Crystal & Space group & Case & Functional & Remark & Result & measured \\
\hline
ReSeTe & - & arsenic replacing selenium (As$_{\mathrm{Se}}$) (site 1 of 2) in a sheet, substituted fraction x = 1/12 & r²SCAN & - & energy of substitution 1.03 eV & - \\
AlB2-type tantalum diboride & - & (11$\bar{2}$0)-oriented surface, 7.7 Å thick layer & BLYP & - & theoretical band-gap energy 0.00 eV & bulk TaB2 (P6/mmm): band gap 0 eV (metallic, no gap) \\
Ta$_{8}$Nb$_{3}$ & C2/m & (001)-oriented surface, 10.9 Å thick layer & HISS & doubtful: it includes the strain energy of another functional's geometry & surface energy γ 3.07 J m-2 & - \\
MgMn$_{2}$Cl$_{6}$ & C2/m & freestanding sheet, 2 layers thick & LDA & not the ground state & ionization potential (IP) 6.69 eV & - \\